First-principles data

Ho3Co2Al5(2 1 0) [#127] | r2SCAN | surface energy σ 1.5 J/m²
TaZn2Al [P4/mmm], (110) surface | r2SCAN | surface energy σ 2.1 J/m²
K2CuTaSe4(0 1 1) [#70] | r2SCAN+rVV10 | surface energy σ 0.2 J/m²
Ba2PdGa7(1 1 2) [#99] | r2SCAN | surface energy σ 0.8 J/m²
tolovkite (IrSbS) [P213], (201) surface | r2SCAN+rVV10 | surface energy σ 1.8 J/m²
Tb4O4S3 [Amm2], (001) surface | r2SCAN | surface energy σ 1.1 J/m²
Ag3NSeO3(10-11) [#161] | r2SCAN | surface energy σ 0.5 J/m²
LiTi3O6 [C2/m], (001) surface | r2SCAN | surface energy σ 0.9 J/m²